rev-vdW-DF2 predicts that MeCpH adsorbed on Rh(111) (MeCpH: 1-methylcyclopentadiene) has a shortest bond from adsorbate C to surface Rh of 2.11 Å and a longest C-C bond length within the adsorbate of 1.53 Å.